Relaxed structures from a DFT study of NiCp2 adsorbed on Ir(111), with a quarter layer of O in fcc hollows (2×2)

They can include metastable forms and reference structures, such as a clean host or a free molecule. Learned potentials proposed many of the starting structures, and made any amorphous part.

A slab (C10H10Ir64NiO4, net moment 0.7 μB), relaxed in r2SCAN+rVV10 with the first 32 atoms held:
89
Lattice="10.8437 0 0 -5.4218 9.3909 0 0 0 29" pbc="T T F"
Ir 0 1.565 5
Ir 2.711 1.565 5
Ir 5.422 1.565 5
Ir 8.133 1.565 5
Ir -1.355 3.913 5
Ir 1.355 3.913 5
Ir 4.066 3.913 5
Ir 6.777 3.913 5
Ir -2.711 6.261 5
Ir 0 6.261 5
Ir 2.711 6.261 5
Ir 5.422 6.261 5
Ir -4.066 8.608 5
Ir -1.355 8.608 5
Ir 1.355 8.608 5
Ir 4.066 8.608 5
Ir 1.355 0.783 7.213
Ir 4.066 0.783 7.213
Ir 6.777 0.783 7.213
Ir 9.488 0.783 7.213
Ir 0 3.13 7.213
Ir 2.711 3.13 7.213
Ir 5.422 3.13 7.213
Ir 8.133 3.13 7.213
Ir -1.355 5.478 7.213
Ir 1.355 5.478 7.213
Ir 4.066 5.478 7.213
Ir 6.777 5.478 7.213
Ir -2.711 7.826 7.213
Ir 0 7.826 7.213
Ir 2.711 7.826 7.213
Ir 5.422 7.826 7.213
Ir -1.353 2.349 9.373
Ir 1.365 2.345 9.389
Ir 6.776 2.345 9.389
Ir 4.071 2.361 9.395
Ir -2.705 4.692 9.369
Ir 0.005 4.694 9.377
Ir 2.725 4.695 9.402
Ir 5.417 4.694 9.409
Ir -1.349 7.045 9.389
Ir 4.061 7.04 9.422
Ir 6.769 7.038 9.393
Ir 1.364 7.052 9.406
Ir -2.717 9.382 9.379
Ir 0.016 9.384 9.387
Ir 2.708 9.384 9.407
Ir 5.417 9.382 9.391
Ir -1.352 3.913 11.549
Ir 0.063 1.6 11.618
Ir 2.652 1.583 11.606
Ir 5.478 1.597 11.591
Ir 8.082 1.614 11.609
Ir 1.344 3.838 11.617
Ir 6.794 3.841 11.61
Ir -2.638 6.303 11.615
Ir -0.069 6.291 11.614
Ir -4.068 8.605 11.56
Ir -1.371 8.556 11.602
Ir 4.068 3.896 11.681
Ir 2.728 6.27 11.654
Ir 5.346 6.304 11.704
Ir 4.067 8.531 11.702
Ir 1.346 8.615 11.678
O 4.065 0.785 12.843
O 9.501 0.854 12.833
O 1.291 5.445 12.843
O 6.854 5.459 12.812
C 4.167 3.838 13.817
Ni 3.847 6.919 13.774
C 1.33 8.765 13.81
H 6.469 0.431 13.915
H 4.889 3.019 13.942
H -0.687 7.838 14.244
H 2.27 2.702 14.304
C 2.91 3.542 14.538
C 4.688 5.062 14.507
H 5.735 5.324 14.499
C 0.36 7.899 14.508
C 2.614 8.531 14.551
H 3.404 9.271 14.563
C 2.71 4.443 15.531
C 0.96 7.248 15.537
C 3.826 5.36 15.552
C 2.328 7.683 15.611
H 1.873 4.463 16.215
H 0.485 6.558 16.22
H 4.103 5.973 16.395
H 2.956 7.559 16.479

A slab (C10H10Ir64NiO4, net moment 0.4 μB), relaxed in r2SCAN+rVV10 with the first 32 atoms held:
89
Lattice="10.8437 0 0 -5.4218 9.3909 0 0 0 29" pbc="T T F"
Ir 0 1.565 5
Ir 2.711 1.565 5
Ir 5.422 1.565 5
Ir 8.133 1.565 5
Ir -1.355 3.913 5
Ir 1.355 3.913 5
Ir 4.066 3.913 5
Ir 6.777 3.913 5
Ir -2.711 6.261 5
Ir 0 6.261 5
Ir 2.711 6.261 5
Ir 5.422 6.261 5
Ir -4.066 8.608 5
Ir -1.355 8.608 5
Ir 1.355 8.608 5
Ir 4.066 8.608 5
Ir 1.355 0.783 7.213
Ir 4.066 0.783 7.213
Ir 6.777 0.783 7.213
Ir 9.488 0.783 7.213
Ir 0 3.13 7.213
Ir 2.711 3.13 7.213
Ir 5.422 3.13 7.213
Ir 8.133 3.13 7.213
Ir -1.355 5.478 7.213
Ir 1.355 5.478 7.213
Ir 4.066 5.478 7.213
Ir 6.777 5.478 7.213
Ir -2.711 7.826 7.213
Ir 0 7.826 7.213
Ir 2.711 7.826 7.213
Ir 5.422 7.826 7.213
Ir 0.004 0 9.373
Ir 2.723 0.003 9.384
Ir 5.436 0.004 9.407
Ir 1.364 2.346 9.398
Ir 6.777 2.33 9.443
Ir 9.485 2.344 9.392
Ir 4.079 2.354 9.417
Ir -0.001 4.687 9.377
Ir 2.723 4.691 9.384
Ir 5.416 4.682 9.408
Ir 8.123 4.678 9.402
Ir -4.064 7.045 9.374
Ir -1.335 7.051 9.395
Ir 1.358 7.057 9.39
Ir 4.054 7.051 9.392
Ir 2.705 9.39 9.404
Ir -2.701 6.277 11.54
Ir 5.426 6.303 11.529
Ir 0.057 1.594 11.624
Ir 2.65 1.598 11.628
Ir -1.378 3.932 11.554
Ir 1.346 3.856 11.616
Ir 6.781 3.94 11.591
Ir -0.042 6.268 11.594
Ir 2.745 6.291 11.569
Ir -1.358 8.549 11.618
Ir -4.058 8.569 11.552
Ir 4.079 8.565 11.609
Ir 5.462 1.568 11.686
Ir 8.088 1.59 11.691
Ir 4.088 3.949 11.667
Ir 1.358 8.579 11.711
O 4 0.762 12.869
O 9.566 0.775 12.868
O 1.352 5.455 12.861
O 6.704 3.813 13.633
C 4.176 4.29 13.779
C 1.427 8.338 13.839
H 3.752 5.295 13.854
H 2.135 7.505 13.922
Ni 6.631 1.976 14.023
H -0.491 7.189 14.204
H 2.307 3.212 14.387
C 5.572 4.217 14.436
C 3.378 3.311 14.515
C 0.136 8.023 14.488
C 7.351 0.126 14.598
H 8.402 0.386 14.62
H 5.825 5.18 14.897
C 4.133 2.588 15.396
C 5.488 3.036 15.373
C -0.117 8.9 15.488
C 6.425 0.417 15.597
H 3.755 1.795 16.024
H -0.991 8.91 16.123
H 6.114 3.028 16.26
H 6.626 1.018 16.473

A slab (C10H10Ir64NiO4), relaxed in rev-vdW-DF2 with the first 32 atoms held:
89
Lattice="10.9141 0 0 -5.4571 9.4519 0 0 0 29.1885" pbc="T T F"
Ir 0 1.575 5.033
Ir 2.729 1.575 5.033
Ir 5.457 1.575 5.033
Ir 8.186 1.575 5.033
Ir -1.364 3.938 5.033
Ir 1.364 3.938 5.033
Ir 4.092 3.938 5.033
Ir 6.821 3.938 5.033
Ir -2.729 6.302 5.033
Ir 0 6.302 5.033
Ir 2.729 6.302 5.033
Ir 5.457 6.302 5.033
Ir -4.092 8.664 5.033
Ir -1.364 8.664 5.033
Ir 1.364 8.664 5.033
Ir 4.092 8.664 5.033
Ir 1.364 0.788 7.26
Ir 4.092 0.788 7.26
Ir 6.821 0.788 7.26
Ir 9.55 0.788 7.26
Ir 0 3.15 7.26
Ir 2.729 3.15 7.26
Ir 5.457 3.15 7.26
Ir 8.186 3.15 7.26
Ir -1.364 5.514 7.26
Ir 1.364 5.514 7.26
Ir 4.092 5.514 7.26
Ir 6.821 5.514 7.26
Ir -2.729 7.877 7.26
Ir 0 7.877 7.26
Ir 2.729 7.877 7.26
Ir 5.457 7.877 7.26
Ir -1.362 2.363 9.433
Ir -2.724 4.724 9.43
Ir 0.005 4.725 9.438
Ir -2.736 9.443 9.44
Ir 0.015 9.445 9.448
Ir 1.373 2.361 9.454
Ir 4.096 2.376 9.454
Ir 6.818 2.361 9.454
Ir 2.741 4.728 9.465
Ir 5.453 4.724 9.469
Ir -1.359 7.09 9.457
Ir 1.375 7.096 9.47
Ir 4.091 7.087 9.484
Ir 6.811 7.082 9.457
Ir 2.724 9.447 9.469
Ir 5.448 9.444 9.456
Ir -1.361 3.938 11.623
Ir -4.098 8.659 11.635
Ir 0.063 1.611 11.688
Ir 2.674 1.589 11.676
Ir 5.508 1.604 11.664
Ir 8.136 1.625 11.68
Ir 1.351 3.865 11.688
Ir 4.096 3.92 11.75
Ir 6.84 3.872 11.681
Ir -2.663 6.341 11.689
Ir -0.069 6.327 11.686
Ir 2.739 6.307 11.727
Ir -1.383 8.614 11.677
Ir 1.352 8.671 11.748
Ir 5.374 6.341 11.785
Ir 4.087 8.581 11.785
O 4.091 0.788 12.935
O 9.567 0.865 12.911
O 1.301 5.477 12.934
O 6.896 5.493 12.904
Ni 3.867 6.965 13.848
C 4.211 3.877 13.893
C 1.361 8.812 13.889
H 6.518 0.419 14.009
H 4.968 3.079 14.017
H 2.354 2.659 14.383
H -0.637 7.836 14.364
C 2.963 3.532 14.614
C 4.69 5.128 14.58
H 5.746 5.395 14.6
C 0.423 7.913 14.601
C 2.676 8.588 14.589
H 3.442 9.362 14.615
C 2.732 4.425 15.617
C 3.818 5.38 15.644
C 1.066 7.257 15.608
C 2.438 7.71 15.651
H 1.894 4.405 16.312
H 0.616 6.546 16.299
H 4.091 5.97 16.515
H 3.075 7.638 16.528

A slab (C10H10Ir64NiO4), relaxed in vdW-DF2 with the first 32 atoms held:
89
Lattice="11.2731 0 0 -5.6365 9.7628 0 0 0 30.1484" pbc="T T F"
Ir 0 1.627 5.198
Ir 2.818 1.627 5.198
Ir 5.637 1.627 5.198
Ir 8.455 1.627 5.198
Ir -1.409 4.068 5.198
Ir 1.409 4.068 5.198
Ir 4.227 4.068 5.198
Ir 7.045 4.068 5.198
Ir -2.818 6.509 5.198
Ir 0 6.509 5.198
Ir 2.818 6.509 5.198
Ir 5.637 6.509 5.198
Ir -4.227 8.949 5.198
Ir -1.409 8.949 5.198
Ir 1.409 8.949 5.198
Ir 4.227 8.949 5.198
Ir 1.409 0.814 7.499
Ir 4.227 0.814 7.499
Ir 7.045 0.814 7.499
Ir 9.864 0.814 7.499
Ir 0 3.254 7.499
Ir 2.818 3.254 7.499
Ir 5.637 3.254 7.499
Ir 8.455 3.254 7.499
Ir -1.409 5.695 7.499
Ir 1.409 5.695 7.499
Ir 4.227 5.695 7.499
Ir 7.045 5.695 7.499
Ir -2.818 8.136 7.499
Ir 0 8.136 7.499
Ir 2.818 8.136 7.499
Ir 5.637 8.136 7.499
Ir -1.409 2.442 9.733
Ir -2.813 4.878 9.729
Ir 0.005 4.883 9.74
Ir -2.825 9.756 9.741
Ir 1.417 2.442 9.753
Ir 7.038 2.439 9.75
Ir 4.23 2.456 9.763
Ir 2.835 4.885 9.772
Ir 5.63 4.88 9.774
Ir -1.405 7.327 9.757
Ir 1.421 7.33 9.779
Ir 4.221 7.322 9.781
Ir 7.033 7.314 9.757
Ir 0.019 9.753 9.753
Ir 2.812 9.757 9.774
Ir 5.627 9.754 9.756
Ir -1.404 4.068 11.992
Ir -4.232 8.943 12.004
Ir 0.1 1.68 12.09
Ir 2.721 1.666 12.075
Ir 5.729 1.678 12.058
Ir 8.368 1.697 12.074
Ir 1.399 3.949 12.09
Ir 7.064 3.963 12.076
Ir 2.866 6.535 12.114
Ir -2.721 6.569 12.092
Ir -0.112 6.562 12.086
Ir -1.424 8.852 12.08
Ir 4.233 4.05 12.179
Ir 5.52 6.566 12.166
Ir 4.222 8.829 12.168
Ir 1.399 8.956 12.183
O 4.225 0.814 13.249
O 9.876 0.882 13.238
O 7.105 5.676 13.235
O 1.34 5.655 13.25
Ni 4.028 7.218 14.287
C 4.368 3.989 14.405
C 1.401 9.117 14.407
H 6.706 0.395 14.481
H 5.109 3.187 14.479
H 2.495 2.797 14.898
H -0.559 8.077 14.906
C 3.113 3.65 15.131
C 4.867 5.226 15.117
H 5.901 5.531 15.084
C 0.489 8.191 15.134
C 2.725 8.939 15.115
H 3.502 9.687 15.08
C 2.894 4.545 16.139
C 1.162 7.555 16.138
C 3.998 5.485 16.173
C 2.527 8.049 16.168
H 2.059 4.542 16.825
H 0.749 6.831 16.824
H 4.219 6.139 17.001
H 3.208 7.918 16.993
